First-principles data

1. Co3NiAs3S5 in R3, Cu substituting for Co, 1 in 6: r2SCAN+rVV10 electronic DOS in a window of about ±0.4 eV centered on the Fermi energy 0.446 states/eV per atom
2. Hg<sub>2</sub>Mg<sub>2</sub>STe<sub>3</sub> in No. 6: DFT-r2SCAN ΔE<sub>f</sub> -0.65 eV atom⁻¹
3. Cd<sub>3</sub>HgSeTe<sub>4</sub>Zn in No. 6: Stillinger-Weber (force field) S-wave velocity of the polycrystalline material 1.795 km s⁻¹, elastic Debye temperature θ<sub>D</sub> 189.4 K
4. CeCoGeH, slab cut parallel to the (100) plane, with a thickness of about 10 Å: DFT-r2SCAN electronic DOS in a window of about ±0.2 eV centered on the Fermi energy 1.551 states/eV per atom
5. Ga<sub>5</sub>Sr in No. 191, (11-20) surface plane, 9.1 Å slab: DFT-HSE06 work function Φ 3.38 eV
6. Mo<sub>4</sub>S<sub>2</sub>SeTe<sub>5</sub> in No. 156, As dopant on a S site (As<sub>S</sub>) (site 2 of 2), substituted fraction x = 1/6: TPSS calculated E<sub>LUMO</sub> − E<sub>HOMO</sub> 0.000 eV
7. Ca<sub>4</sub>IrO<sub>6</sub> in No. 167, Mn dopant on an Ir site (Mn<sub>Ir</sub>), substituted fraction x = 1/4: DFT-PBEsol calculated E<sub>LUMO</sub> − E<sub>HOMO</sub> 0.000 eV
8. GeTiV in No. 62, (001) surface plane, 16.0 Å slab: DFT-PBEsol electronic DOS in a window of about ±0.2 eV centered on the Fermi energy 0.830 states/eV per atom
9. C<sub>4</sub>Ge<sub>2</sub>Si<sub>5</sub>Sn in No. 6: DFT-PBEsol electronic DOS in a window of about ±0.4 eV centered on the Fermi energy 0.172 states/eV per atom
10. Zr3Hf3Ge2P in P-62m: PET-OMAD-S (machine-learned potential) ΔE<sub>f</sub> -0.92 eV atom⁻¹
11. B<sub>4</sub>CeNi in No. 139: rVV10 electronic DOS in a window of about ±0.4 eV centered on the Fermi energy 0.995 states/eV per atom
12. S<sub>2</sub>Th in No. 225, (110) surface plane, 11.7 Å slab: SevenNet-l3i5 (machine-learned potential) surface energy σ 0.53 J/m^2
13. Hf<sub>3</sub>S<sub>2</sub>Se<sub>8</sub>Sn<sub>2</sub> in No. 164, Pb dopant on a Sn site (Pb<sub>Sn</sub>), substituted fraction x = 1/6: mBEEF (remark: doubtful: it includes the strain energy of another functional's geometry) ΔE<sub>sub</sub> 1.20 eV
14. MnNbRu<sub>3</sub>Ta in No. 139: MS-PBEl electronic DOS in a window of about ±0.4 eV centered on the Fermi energy 0.562 states/eV per atom, spin polarisation of the electronic states near the Fermi level 10.58 %, largest local spin magnetic moment μ<sub>spin</sub> 3.842 μB
15. M-O<sub>4</sub>TaY, Rh dopant on an Y site (Rh<sub>Y</sub>), substituted fraction x = 1/4: GAM calculated E<sub>LUMO</sub> − E<sub>HOMO</sub> 1.253 eV
16. AlCdCl<sub>4</sub> in No. 2, isolated sheet, 2-layer slab: HSE06+D3 calculated bandgap 3.88 eV
17. AgF<sub>2</sub>, slab cut parallel to the (010) plane, t ≈ 11 Å, outermost F atoms replaced with Br: DFT-PBEsol mean nearest-neighbor separation 2.183 Å, thickness between the outermost atoms 11.64 Å, separation between a replacement atom and the closest atom in the rest of the thin film 2.495 Å
18. As<sub>2</sub>FeHf<sub>4</sub>Zr<sub>2</sub> in No. 38: vdW-DF-cx ΔE<sub>f</sub> -0.68 eV atom⁻¹
19. BaCa<sub>3</sub>Pd<sub>8</sub> in No. 156: vdW-DF3-opt2 electronic DOS in a window of about ±0.4 eV centered on the Fermi energy 0.423 states/eV per atom
20. O<sub>3</sub>PtSr in No. 148, (11-20) surface plane, 5.5 Å slab: DFT-HSE06 calculated direct band gap 0.818 eV
21. RbKSn2Bi2 in P3m1: PBE0+SOC calculated widest band gap in the vicinity of the Fermi level 0.382 eV, calculated E<sub>LUMO</sub> − E<sub>HOMO</sub> 0.382 eV
22. O<sub>5</sub>SrTiV in No. 15: DFT-HSE06 electronic DOS in a window of about ±0.4 eV centered on the Fermi energy 0.000 states/eV per atom
23. Al<sub>2</sub>HfN<sub>6</sub>Ti<sub>7</sub> in No. 156, C dopant on a N site (C<sub>N</sub>) (site 2 of 6), 4.17% C-doped: DFT-PBEsol (remark: doubtful) net μ<sub>spin</sub> per cell 0.475 μB, largest local spin magnetic moment μ<sub>spin</sub> 0.038 μB
24. MoPt<sub>2</sub>Si<sub>3</sub> in No. 26: revTPSS electronic DOS in a window of about ±0.4 eV centered on the Fermi energy 0.221 states/eV per atom
25. AsBiCa<sub>2</sub> in No. 123, (110) surface plane, 12.5 Å slab: DFT-r2SCAN mean nearest-neighbor separation 3.124 Å, distance between the top and bottom atomic planes of the slab 10.58 Å, minimum atomic pair distance r<sub>min</sub> 3.035 Å
26. HfNb<sub>11</sub> in No. 65, (010) surface plane, 13.9 Å slab: DFT-HSE06 work function Φ 4.65 eV
27. AlTi<sub>3</sub>Zn in No. 15, In dopant on an Al site (In<sub>Al</sub>), substituted fraction x = 1/6: DFT-r2SCAN electronic DOS in a window of about ±0.4 eV centered on the Fermi energy 0.871 states/eV per atom
28. HfZr4Nb2N7 in Cm, neutral Zr vacancy (site 4 of 4), 42-atom cell: mBEEF electronic DOS in a window of about ±0.4 eV centered on the Fermi energy 0.322 states/eV per atom
29. C<sub>2</sub>La<sub>2</sub>O, slab cut parallel to the (010) plane, around 9 Å in thickness, indices relative to the ordered structure's axes: TM electronic DOS in a window of about ±0.2 eV centered on the Fermi energy 0.267 states/eV per atom
30. Mo<sub>3</sub>S<sub>2</sub>Se<sub>3</sub>Te in No. 8, isolated sheet, layer count 1: r2SCAN+D3(BJ) (remark: doubtful) VBM depth below vacuum 5.21 eV
31. Pb<sub>6</sub>S<sub>3</sub>Se<sub>2</sub>Te in No. 164, neutral vacancy on the Se sublattice (V<sub>Se</sub>), cell size N<sub>atoms</sub> = 36: PBE0 calculated widest band gap in the vicinity of the Fermi level 1.359 eV, calculated E<sub>LUMO</sub> − E<sub>HOMO</sub> 1.359 eV
32. GdCuO2 in R-3m, (11-20) surface, 5.4 Å film: HISS electron affinity (EA) 1.36 eV